HSE predicts that Sc<sub>2</sub>HfRu<sub>3</sub> intermetallic (P4/mmm) has a DOS within ~0.4 eV of E<sub>F</sub> of 0.441 states/eV per atom.
BEEF-vdW predicts that LaScGa<sub>6</sub> intermetallic (P4/mmm) has a DOS within ~0.4 eV of E<sub>F</sub> of 0.458 states/eV per atom.
r²SCAN predicts that Mn<sub>Rh</sub> in Rh (Fm-3m) (1-in-27 replacement) has a DOS within ~0.4 eV of E<sub>F</sub> of 1.293 states/eV per atom, a spin polarization near E<sub>F</sub> of 3.35 %, a total magnetic moment per cell of 0.449 μB and a largest atomic spin magnetic moment of 3.624 μB.
vdW-DF3-opt2 predicts that NiAs-type AlP (P63/mmc) has a DOS within ~0.4 eV of E<sub>F</sub> of 0.184 states/eV per atom.
GGA-PBEsol predicts that La<sub>4</sub>NiPd<sub>3</sub>Zn<sub>2</sub> intermetallic (Cm) has a DOS within ~0.4 eV of E<sub>F</sub> of 0.758 states/eV per atom, a modulus of rigidity (Hill average) of 22.83 GPa, a VRH Young's modulus of 62.79 GPa, a Γ-point frequency of the computational cell's topmost phonon branch of 183.5 cm^-1, an alloy formation enthalpy from the Immm parent compounds La<sub>2</sub>Ni<sub>2</sub>Zn and La<sub>2</sub>Pd<sub>2</sub>Zn of 4.166 meV per atom and a Poisson's ratio (Voigt–Reuss–Hill average) of 0.375.
optB88-vdW gives In<sub>Ru</sub><sup>×</sup> (next to 4 In, 6 Ru and 4 Zr) in Zr<sub>2</sub>Ru<sub>3</sub>In intermetallic (P4/mmm) (24 atoms/cell) a DOS within ~0.4 eV of E<sub>F</sub> of 0.376 states/eV per atom.
BEEF-vdW predicts that N<sub>i</sub><sup>×</sup> in Ti<sub>3</sub>HfCN<sub>3</sub> (Pm-3m) (32 atoms/cell) has a DOS within ~0.4 eV of E<sub>F</sub> of 0.373 states/eV per atom.
HSE12s gives Zn<sub>Ge</sub> in Ni<sub>2</sub>ZrGe<sub>2</sub> (nickel zirconium germanide) (I4/mmm) (1-in-10 replacement) a DOS within ~0.4 eV of E<sub>F</sub> of 0.437 states/eV per atom.
r²SCAN predicts that Va<sub>Ni</sub><sup>×</sup> (site 2 of 4) in TaFe<sub>2</sub>Ni<sub>9</sub> intermetallic (P4/mmm) (48 atoms/cell) has a DOS within ~0.4 eV of E<sub>F</sub> of 0.537 states/eV per atom, a spin polarization near E<sub>F</sub> of -47.44 %, a total magnetic moment per cell of 41.03 μB and a largest atomic spin magnetic moment of 3.332 μB.
GGA-PBEsol gives Zr<sub>Nb</sub> (site 1 of 5) in Nb<sub>14</sub>ZnSn intermetallic (P4/mmm) (1-in-28 replacement) a DOS within ~0.4 eV of E<sub>F</sub> of 1.047 states/eV per atom.
MS0 predicts that Ta<sub>Zr</sub> in L12 ZrAl<sub>3</sub> (Pm-3m) (1-in-8 replacement) has a DOS within ~0.4 eV of E<sub>F</sub> of 0.432 states/eV per atom.
r²SCAN predicts that Va<sub>C</sub><sup>×</sup> (next to 2 Nb, 2 Ta and 2 Ti) in TiNb<sub>2</sub>TaC<sub>4</sub> (titanium niobium tantalum carbide) (P4/mmm) (32 atoms/cell) has a DOS within ~0.4 eV of E<sub>F</sub> of 0.322 states/eV per atom.
optB88-vdW gives Ti<sub>Mo</sub> (15-fold site) in Mo<sub>4</sub>Ni<sub>3</sub> intermetallic (Cmmm) (1-in-16 replacement) a DOS within ~0.4 eV of E<sub>F</sub> of 1.136 states/eV per atom.
HSE predicts that In<sub>6</sub>GaTe<sub>6</sub>Se (Cm) has a DOS within ~0.4 eV of E<sub>F</sub> of 0.381 states/eV per atom.
HSE12s predicts that Hf<sub>8</sub>Ni<sub>6</sub>CuAu intermetallic (Cm) has a DOS within ~0.4 eV of E<sub>F</sub> of 0.539 states/eV per atom.
GGA-PBEsol predicts that FeAu2Zn (Fm-3m) has a DOS within ~0.4 eV of E<sub>F</sub> of 0.854 states/eV per atom, a spin polarization near E<sub>F</sub> of -66.70 %, a largest atomic spin magnetic moment of 2.880 μB, a magnetocrystalline anisotropy energy (positive for an easy axis) of 0.000 meV per atom, a uniaxial magnetocrystalline anisotropy constant K<sub>u</sub> (positive for easy axis) of 0.000 MJ/m³ and a local orbital moment on the most magnetic species of 0.037 μB.
r²SCAN predicts that N<sub>i</sub><sup>×</sup> in CaYTeSe (R3m) (28 atoms/cell) has a DOS within ~0.4 eV of E<sub>F</sub> of 0.296 states/eV per atom.
GGA-PBEsol gives HfRuNiSi<sub>2</sub> (hafnium ruthenium nickel silicide) (I-4m2) a DOS within ~0.4 eV of E<sub>F</sub> of 0.463 states/eV per atom.
r²SCAN predicts that Pd<sub>Al</sub><sup>×</sup> in PtPdAgAl intermetallic (P4mm) (32 atoms/cell) has a DOS within ~0.4 eV of E<sub>F</sub> of 0.269 states/eV per atom.
r²SCAN predicts that Sc<sub>Zr</sub> in HfZrTi<sub>2</sub>Si<sub>8</sub> (hafnium zirconium titanium silicide) (Pmm2) (1-in-4 replacement) has a DOS within ~0.4 eV of E<sub>F</sub> of 0.233 states/eV per atom.
MS-PBEl predicts that H<sub>i</sub><sup>×</sup> in CaSc<sub>2</sub>In<sub>9</sub> intermetallic (P4/mmm) (24 atoms/cell) has a DOS within ~0.4 eV of E<sub>F</sub> of 0.437 states/eV per atom.
M06-SX predicts that Au<sub>Rh</sub> (site 1 of 3) in Y<sub>2</sub>Rh<sub>4</sub>AlGe<sub>3</sub> (yttrium rhodium aluminum germanide) (P-4m2) (x_Au = 25%) has a DOS within ~0.4 eV of E<sub>F</sub> of 0.422 states/eV per atom.
LDA predicts that Va<sub>P</sub><sup>×</sup> in Ti<sub>4</sub>P<sub>3</sub> (titanium phosphide) (I-43d) (28 atoms/cell) has a DOS within ~0.4 eV of E<sub>F</sub> of 0.663 states/eV per atom.
r²SCAN gives La<sub>2</sub>PdCu<sub>3</sub>Al<sub>4</sub> intermetallic (P-4m2) a DOS within ~0.4 eV of E<sub>F</sub> of 0.616 states/eV per atom.